{"compound": "wurtzite-phase Ga₀.₆₇Sc₀.₃₃N (0001) layer between two grounded V-terminated VN (111) contacts", "system": "8 cation layers thick, ordered alloy with zigzag minority-cation chains, rock-salt VN strained to match the film, single domain", "method": "PBEsol with a finer k-mesh on r2SCAN+rVV10 geometries", "remark": "the same calculation in HSE06 missed its lab check; an interface reacted; rough, as the potential in the film isn't linear", "electron barrier (interface that the polarization points away from) [eV]": 0.94, "electron barrier (interface that the polarization points toward) [eV]": 0.92, "hole barrier (interface that the polarization points away from) [eV]": 2.05, "hole barrier (interface that the polarization points toward) [eV]": 2.07}